First-principles data

- WMoS3Se, sheet, +2% uniaxial strain in its plane, at right angles to a shortest lattice vector: WC effective mass of electrons 0.37 mₑ
- ordered MgSi₀.₅Ge₀.₅O₃ (space group P1, triclinic): r2SCAN effective mass of electrons 0.44 mₑ
- CF₂OS (space group P2₁/c, monoclinic): r2SCAN+D3(BJ) effective mass of electrons 3.29 mₑ
- Li₂HgGeS₂Se₂ (space group Fmm2, orthorhombic): revTPSS effective mass of electrons 0.18 mₑ
- LN-type ZnSnO₃, +0.75% biaxial strain parallel to (112̄0): PBEsol effective mass of electrons 0.18 mₑ
- C₁₀H₈Cl₂F₂N₂Pt (space group P1̄, triclinic), at a pressure of 1.5 GPa: r2SCAN+D3(BJ)-ATM+SOC effective mass of electrons 2.03 mₑ
- BaZrO₃ (space group P2₁/m, monoclinic): PBEsol effective mass of electrons 0.56 mₑ
- KCNS (space group Pbcm), +1% uniaxial strain along [100]: PBEsol (remark: doubtful: the result may have an error that comes from the set-up or the analysis) effective mass of electrons 0.99 mₑ
- Al₇P₃As₃Sb (space group Imm2, orthorhombic): PBEsol (remark: doubtful) effective mass of electrons 0.51 mₑ
- ordered Cd₀.₅Zn₀.₅S (space group P3m1, trigonal), +2% equibiaxial strain in (0001), other strain components zero: PBEsol effective mass of electrons 0.14 mₑ
- ScAgHfSe₄ (space group Imma, orthorhombic): r2SCAN effective mass of electrons 0.29 mₑ
- InSbSSe₂ (space group P3m1, trigonal): MN15-L effective mass of electrons 0.19 mₑ
- ordered W₀.₅Mo₀.₅S₁.₅Te₀.₅, freestanding sheet, isotropic in-plane strain of +0.8%: PBEsol effective mass of electrons 0.47 mₑ
- beta-TeO₂, ε_[001] = +1.6%, uniaxial: rev-vdW-DF2 effective mass of electrons 0.52 mₑ
- C₈H₂F₄Se₄ (space group C2/m, monoclinic), at a pressure of 4.5 GPa: LDA effective mass of electrons 1.70 mₑ
- Mg₂Sb₂O₇ (space group C2/m, monoclinic): HSE06 effective mass of electrons 0.37 mₑ
- C₁₆H₂₄B₂P₂ (space group P1̄, triclinic): GLLB-SC effective mass of electrons 2.53 mₑ
- C₄H₄N₆O₅ (space group P2₁/c, monoclinic): MS-B86bl effective mass of electrons 2.34 mₑ
- YH3 (space group Pmmn): HLE17 effective mass of electrons 0.56 mₑ
- C₁₈H₈S₄ (space group P2₁/c, monoclinic): HSE06+D3 effective mass of electrons 2.06 mₑ
- CsRb₂Ag₃As₂ (space group R3̄m, rhombohedral), -3% biaxial strain parallel to (0001): HSE06 effective mass of electrons 0.30 mₑ
- LaGaN₂ (space group P3₁21, trigonal): r2SCAN effective mass of electrons 0.92 mₑ
- C₇H₁₀NO₅P (space group P1̄, triclinic), at a pressure of 2 GPa: M06-SX effective mass of electrons 2.00 mₑ
- BiInSe3 (space group R3m): LDA (remark: doubtful) effective mass of electrons 0.21 mₑ